| crystal | case | theory | remark | isotropic ²⁷Al hyperfine coupling a [MHz] | axial ²⁷Al hyperfine coupling b (A∥ = a + 2b) [MHz] |
|---|---|---|---|---|---|
| 2H-AlN | N-site O, charge 0, spin 1/2, about Cs symmetry, nucleus: Al with 4 N at 1.89 to 1.92 Å, 2.95 Å from the atom with the most spin | HSE | this charge is never the stable one; the isotropic part lacks core polarization | -9.92 | 3.09 |
| alpha-Al2O3 | defect pair of O-site Cl and an O vacancy, charge 0, spin 1/2, about C1 symmetry, nucleus: Al with 2 O at 1.85 to 1.93 Å and 1 Cl at 2.27 Å, with the most spin | PBEsol on HSE06 geometries | the isotropic part lacks core polarization | 18.4 | 41.5 |